DFT results

According to DFT-PBEsol, L21 MnCo₂Sb has a net magnetic moment μ of 1.48 μB per atom.